Si_Al substitutional defect at the coincidence interface between IrAl(110) and O-terminated SiO2(0001) (α-quartz), substituting for Al 0.3 Å from the interface plane, towards the SiO2, one solute atom per 1.27 nm², matched at 10:6 surface cells, rotated by 0°, SiO2 strained by 1.4% and -0.6%
functional: r2SCAN
remark: not checked against measurements; an idealized interface, with no sites tried inside the SiO2; the partner has distorted; the host has moments that may be an artifact
segregation energy from a substitutional site in bulk IrAl (negative if bound): -1.18 eV

Ni substituting for Ir at the Σ3 (112)[1-10] symmetric tilt grain boundary in CsCl-type IrAl, substituting on the most open Ir site, one solute atom per 0.88 nm²
functional: r2SCAN
remark: not checked against measurements
segregation energy from a substitutional site in bulk IrAl (negative if bound): 0.43 eV